According to r²SCAN+U shifted to the HSE06 gap, Sr3Fe2WO9 (C2/m) has an absorption threshold for vertical transitions at α = 1 μm⁻¹ of 3.36 eV, a computed excess of the optical onset over the energy gap of 0.56 eV, an absorption threshold for vertical transitions at α = 10 μm⁻¹ of 3.98 eV, an α at 589 nm (direct transitions only) of 0.00 per μm and an ideal solar cell efficiency for a 0.5 μm thick absorber with direct absorption only of 2.3 %.

According to DFT (r2SCAN), YSc2S4 (Cmcm) has a DOS at the Fermi level of 0.41 per eV per atom.

At the DFT (r2SCAN) level, Cs2RbLaF6 (P2_1/c) shows a Bader volume averaged over Cs sites of 38.2 Å^3, a Bader volume averaged over Rb sites of 26.3 Å^3, a Bader volume averaged over La sites of 19.0 Å^3 and a Bader volume averaged over F sites of 19.3 Å^3.

At the r²SCAN+rVV10 level, La4SbAs2Te (P2/m) shows an elastic modulus c11 of 114 GPa, an elastic modulus c12 of 34.2 GPa, an elastic modulus c13 of 49.0 GPa, an elastic modulus c22 of 113 GPa, an elastic modulus c23 of 49.0 GPa and an elastic modulus c33 of 100 GPa.

According to r²SCAN+rVV10, ordered Cs1.5Rb0.5NaAs (P3m1) has a ΔE(VB1–VB2) of 0.00 eV.

At the DFT (r2SCAN) level, the 155Gd Mössbauer spectrum of Gd2Pt (Pnma) shows an average isomer shift relative to the SmPd3 source of 0.08 mm/s.

According to r²SCAN+rVV10, C17H13N3OS (P21/m) has an effective hole mass along a direction tilted 2° from the c axis of 0.71 m_0, a hole effective mass along the b axis of 1.8 m_0 and a hole effective mass at 2° from the normal to the bc plane of 26 m_0.

At the DFT (r2SCAN) level, ordered YIn2.5Ga0.5 (Pbam) shows a ratio of absorption cross-section to particle volume for a small sphere suspended in water at wavelengths of 400 to 700 nm of 12 μm²/μm³ and a ratio of absorption cross-section to particle volume for a small sphere suspended in water at wavelengths of 700 to 1350 nm of 3.5 μm²/μm³.

According to DFT (r2SCAN), CsZn2In2F7 (R32) has a shortest Zn–F distance of 1.89 angstrom, a shortest In–F distance of 2.27 angstrom and a shortest Cs–F distance of 3.17 angstrom.

At the DFT (r2SCAN) level, CuBC4N4 (P-43m) shows an average partial charge on copper by Bader partitioning of 0.95 e, an average partial charge on boron by Bader partitioning of 2.14 e, an average partial charge on carbon by Bader partitioning of 0.59 e and an average partial charge on nitrogen by Bader partitioning of -1.36 e.

At the DFT (r2SCAN) level, PtCu2Sn8 (C2/m) shows an occupation n_5p per Sn atom of 2.6 and an occupied Sn 5p band center relative to the Fermi level of -3.17 eV.

According to DFT (r2SCAN), Sc3RuCu2 (P4/mmm) has a cell volume per atom of 16.8 A^3/atom.

According to r²SCAN+rVV10, CuMn2Te4 (Fd-3m) has a Bader volume averaged over Cu sites of 16.7 Å^3, a Bader volume averaged over Mn sites of 12.6 Å^3 and a Bader volume averaged over Te sites of 33.9 Å^3.

At the r²SCAN+U level, CaTiW(PO4)3 (Cc) shows an effective mass of electrons along the crystallographic a axis of 7.6 m_0, a conduction-band effective mass normal to the (001) plane of 10 m_0 and an electron m* (∥ b) of 21 m_0.

At the r²SCAN+rVV10 level, Li2PuBr6 (P-31m) shows a shortest Li–Br distance of 2.74 angstrom and a shortest Pu–Br distance of 2.76 angstrom.

According to r²SCAN+rVV10, Ba2CuSnS5 (Cmc2_1) has a PDOS(EF) of barium 5d orbitals per eV per atom of Ba of 0.042, a PDOS(EF) of copper 3d orbitals per eV per atom of Cu of 0.78, a PDOS(EF) of tin 5s orbitals per eV per atom of Sn of 0.006, a PDOS(EF) of tin 5p orbitals per eV per atom of Sn of 0.005 and a PDOS(EF) of sulfur 3p orbitals per eV per atom of S of 0.36.